Calculated properties

Compound & Symmetry & Case & Theory & Remark & Result \\
\hline
elementary step AlH(CH3)2* → AlH(CH3)* + CH3* on NiAl(110) (Al/Ni termination) precovered with 3.2 PF3 per nm² & - & 0.94 nm² surface supercell & rev-vdW-DF2 & this method missed its lab check on clean surfaces' barriers & activation barrier relative to the adsorbed reactant 0.37 eV; Ea of the reverse step, with the products adsorbed apart as the reference 0.49 eV; ETS − E(gas-phase reactant) -1.24 eV; ΔEa,app (covered − clean), with gas-phase reference states 0.16 eV \\
gas-phase conversion of WH2Br3 to WH3Br2 via protonolysis by H2 with release of HBr & - & - & transition-state theory with Eckart tunneling on PBE0-D3(BJ)//ωB97X-D3(BJ) & the same calculation in ωB97M-V missed its lab check on rates; strong spin-orbit coupling is left out & log10 k at 100 °C (high-pressure limit, k in cm³ molecule⁻¹ s⁻¹) -26.2; log10 k at 200 °C (high-pressure limit, k in cm³ molecule⁻¹ s⁻¹) -23.2; log10 k at 300 °C (high-pressure limit, k in cm³ molecule⁻¹ s⁻¹) -21.2; log10 k at 400 °C (high-pressure limit, k in cm³ molecule⁻¹ s⁻¹) -19.8 \\
hydroxylated (111) surface of bixbyite In2O3 with a bridging OH density of 3.4 nm⁻² & - & those unreacted O-H bonds that were held in place (4 per cell) around the step O-H* + MoO2Cl2 → O-MoO2Cl* + HCl, 1.8 nm² supercell & finite-field PBEsol & not checked against measurements; noisy force constants; each bond is taken as a local mode & summed IR stretch intensity (before the step, E ⊥ surface) 63 km/mol \\
α-Al2O3 (0001), clean surface & - & ligand transfer O* + BF3 → O-BF2* + F*, which hands F to a top Al atom (originally bonded to 3 O), surface unit cell of 1.37 nm² & RPBE//r2SCAN+rVV10 & not checked against measurements & adsorption energy E_ads prior to reaction, with negative values for exothermic adsorption -0.84 eV \\
gaseous WHF3 & - & name: trifluorohydridotungsten & G0W0@ωB97X-D3(BJ)//ωB97X-D3(BJ) & not checked against measurements & binding energy of occupied level 1, counted from the highest, with levels of like energy grouped 9.0 eV; binding energy of occupied level 2, counted from the highest, with levels of like energy grouped 12.7 eV; binding energy of occupied level 3, counted from the highest, with levels of like energy grouped 13.2 eV; binding energy of occupied level 4, counted from the highest, with levels of like energy grouped 15.5 eV; binding energy of occupied level 5, counted from the highest, with levels of like energy grouped 15.8 eV; binding energy of occupied level 6, counted from the highest, with levels of like energy grouped 16.4 eV \\
bare (010) β-Ga2O3 & - & Si atom (in H8NSi3; bonded to 2 H and N, and to O of the surface) of reacted trisilylamine (split into H8NSi3 (on Ga and O) and H (on Ga)), adsorbed at an areal density of 0.73/nm² & HSE06 ΔSCF on r2SCAN+rVV10 geometries & its lab check passed, but had no case like this; the surface is metastable, as it has a lower form; other products may be lower & Si 2p3/2 core-level binding energy (CLBE, from the surface's pre-adsorption vacuum level, aligned to one measured peak) 107.99 eV \\
4-atom Cu cluster on the bare, p(2×2)-reconstructed Ge(100) surface with buckled dimers & - & best structure from the search, no reaction with the substrate & rev-vdW-DF2 & the same calculation in r2SCAN+rVV10 missed its lab check; an atom lies within the surface; may include a change of the surface itself; includes the cost of raising sunken adatoms to the surface; includes a change of depth between the clusters; a cluster reacted with the surface in this method & binding energy of one atom to the rest of the adsorbed cluster, relative to an isolated adatom (positive if bound) -0.32 eV \\
gallium(III) nitride (GaN) & P6_3mc & Ni interstitial at a threading edge dislocation, Burgers vector 1/3⟨11-20⟩, line along [0001], glide plane (1-100), core structure: 5/7 ring, one defect per 10.4 Å of line & DFT (r2SCAN) & an electronic state is unsure & nearest-neighbour distance of Ni in the bulk, charge state +1 1.84 Å; Löwdin atomic charge on Ni in the bulk (q = +1) 0.88 e; Hirshfeld-projected atomic moment of nickel in the bulk for defect charge +1 0.73 μB \\
zinc-blende AlAs & F-43m & Te on As's site next to interstitial H, charge 0, C3v symmetry, local vibrational mode: the 2nd highest of 2, a bend or wag of H across its bond to Al, 2-fold degenerate & PBEsol at r2SCAN's lattice & - & harmonic wavenumber for a supercell of 64 lattice sites with single-k-point sampling 730 cm⁻¹ \\
F diffusion along the Σ9 (221)[1-10] symmetric tilt grain boundary in bcc W & - & - & RPBE & the same calculation in r2SCAN missed its lab check & ΔE_sub of F relative to the most stable F state there 0.00 eV \\
ordered Hf0.5Zr0.5O2 & Pc & scandium substituting for hafnium complexed with carbon substituting for oxygen (ScHf–CO), ferroelectric orthorhombic phase with alternating (001) planes of Hf and Zr, q = 0, S = 1/2, at the O site neighboring 2 Hf and 1 Zr at 2.11 Å on average, near-C1 symmetry & PBEsol on HSE06 geometries & this charge is never the stable one & total spin population on the C atoms 0.56 electrons; total spin population on the Hf atoms 0.09 electrons; total spin population on the O atoms 0.27 electrons; total spin population on the Sc atoms 0.01 electrons; total spin population on the Zr atoms 0.08 electrons \\
La at the Σ9 (221)[1-10] symmetric tilt grain boundary in bcc Mo & - & substituting for Mo 1.1 Å from the boundary plane, one solute atom per 0.89 nm² & DFT (r2SCAN) & this method missed its lab check & segregation energy relative to a substitutional site in bulk Mo (negative = favorable segregation) -1.74 eV \\
titanium trialuminide (TiAl3) & I4/mmm & vacancy-mediated migration of potassium, occupying the Al lattice site, associated with a missing Al atom & PBEsol on r2SCAN geometries & not checked against measurements & binding energy of the solute–vacancy pair (positive values mean binding) 0.90 eV \\
hcp Ru (11-21)[1-100] symmetric tilt grain boundary containing Zr & - & Γ = 1/0.84 atoms/nm² & RPBE & only its sign in r2SCAN was checked against measurements & Rice-Wang change in work of separation per solute atom, solute at its most stable site on either fracture surface (negative if embrittling) -1.21 eV \\
SiCl2I2* on Co/Si-terminated CoSi2(110) & - & - & rev-vdW-DF2 & this method missed its lab check & energy of adsorption (negative = exothermic) -1.00 eV; reaction energy of formation from gaseous HCl, SiH4, HI and H2 -3.86 eV \\
one adsorbed Sb atom on an Pt(111) substrate & - & - & transition-state theory on RPBE with r2SCAN+rVV10's prefactor & the same calculation in r2SCAN+rVV10 missed its lab check on barriers & single-path hopping rate in the most favourable direction at 25 °C 1.2e+08 s⁻¹; single-path hopping rate in the most favourable direction at 100 °C 9e+08 s⁻¹; single-path hopping rate in the most favourable direction at 250 °C 8.7e+09 s⁻¹; single-path hopping rate in the most favourable direction at 400 °C 3.1e+10 s⁻¹ \\
Si & P63/mmc & Hf on Si's site at the I3 (T2) stacking fault on (0001), charge 0 & PBEsol on rescaled r2SCAN geometries (VASP) & not checked against measurements; a lower structure may be missing & E_seg at the site nearest the fault plane, negative for binding 0.626 eV; minimum segregation energy among sites near the fault, negative if attractive -0.034 eV \\
low-quartz SiO2(0001) with 9.7 geminal silanols per square nanometre, in which 9.7 OH per square nanometre have been exchanged for F & - & one impact of a neutral 50 eV Ar atom, incident along the surface normal, on a trajectory passing 1.19 Å from the F atom 1.3 Å above the top and 1.39 Å from the Si atom at the top, substrate at 0 K, depth measured down from the topmost host atom, negative above it & r2SCAN molecular dynamics & one trajectory, not a mean & kinetic energy of the impinging particle at a simulation time of 378.8 fs 2.37 eV \\
amorphous Ta2O5 with 4.7 OH per nm² & - & reaction O-H* + O-TiCl3* → (O)2TiCl2* + HCl (later ligand exchange; following O-H* + TiCl4 → O-TiCl3* + HCl; the grafted Ti is bonded to two O and one OH of the surface), 1.27 nm² cell & r2SCAN+rVV10 & one patch of a glass that a learned potential made & ZPE contribution to the activation energy -0.05 eV \\
bilayer of H-MoSTe (S-Mo-Te from the bottom) on H-MoSTe (Te-Mo-S from the bottom) midway between AbA BcB and AbA CaC stacking & - & site letters run upward through the stack, cations lowercase and anions uppercase & optB86b-vdW & not checked against measurements; sensitive to the choice of valence shells & energy relative to AbA BcB stacking 18.56 meV per unit cell; d_int (distance between the layers' facing atomic planes) 3.042 Å \\
regular Si atom (as a self-trapping site) near the interface of HfO2/SiO2 on Si(001) (model 2) & - & 1.6 Å into amorphous SiO2 from interface 3 (second SiO2/HfO2 interface), site bonded to 4 O & hybrid DFT (HSE06) & one site in one model; shallow levels aren't counted & thermodynamically stable charge state across the entire band gap of Si 0.00 e \\
gaseous TeO(OH) & - & name: hydroxooxotellurium & G0W0@ωB97X-D3(BJ)//ωB97X-D3(BJ) & not checked against measurements & binding energy of occupied level 13, counted from the highest, with levels of like energy grouped 20.5 eV; binding energy of occupied level 14, counted from the highest, with levels of like energy grouped 28.3 eV; binding energy of occupied level 15, counted from the highest, with levels of like energy grouped 29.0 eV; binding energy of occupied level 16, counted from the highest, with levels of like energy grouped 31.5 eV \\
amorphous In-Ga-Zn oxide (In:Ga:Zn = 1:1:2) & - & O atom (bonded to 1 In and 3 Zn; 3.68 Å from the defect) at an O vacancy with one H 2.1 Å away (charge -1; as H on metal; the missing O was bonded to 2 Ga and 1 Zn; the metals nearest to the vacant site are Ga at 1.4 Å, Ga at 1.4 Å, Zn at 2.1 Å, In at 3.1 Å and Zn at 3.1 Å) & HSE06 on r2SCAN geometries & such values missed their lab check; a learned potential made the glass; metals trap two of the electrons, and in HSE06 such forms are almost never as stable as charge +1 & ¹⁷O quadrupole coupling C_Q (eQV_zz/h) -3.31 MHz \\
gaseous RuH(PF3)3 & - & name: hydridotris(trifluorophosphine)ruthenium & binary-encounter-Bethe (BEB) theory on G0W0 levels//ωB97X-D3(BJ) & not checked against measurements & maximum total electron-impact ionization cross section 23.9 Å²; electron energy at the peak of the ionisation cross section 101 eV \\